{"compound": "intermetallic Cu₄ZnAl₃", "space_group": "#51", "method": "r2SCAN-L", "average DOS within approximately ±0.4 eV of the Fermi level [states/eV per atom]": 0.201}